First-principles data

| Formula | Space group | Method | Result |
|---|---|---|---|
| CaRhZn₁₁ | C2/m | r²SCAN | Rh–Zn nearest-neighbor distance 2.54 Å; NN Zn–Zn separation 2.54 Å; Ca–Zn nearest-neighbor distance 3.13 Å |
| C₄S₃Cl₄ | P1̄ | r²SCAN+rVV10 | 2p-projected electron count per C site in the occupied bands 3.0; 3p-projected electron count per S site in the occupied bands 3.8; occupied S 3p band center relative to the valence band maximum -3.59 eV; 3p-projected electron count per Cl site in the occupied bands 5.1; occupied Cl 3p band center relative to the valence band maximum -3.53 eV |
| BaCu4SeS2 | P4/mmm | HSE | calculated lowest direct bandgap 0.76 eV; bandgap calculated with spin–orbit coupling (SOC) 0.71 eV; calculated direct gap Eg,dir with spin-orbit coupling included 0.71 eV |
| Rb₄Fe₃F₁₂ | C2/m | r²SCAN+U | mean Bader basin volume V_Bader of Rb 22.7 Å^3; mean Bader basin volume V_Bader of Fe 8.2 Å^3; mean Bader basin volume V_Bader of F 14.2 Å^3 |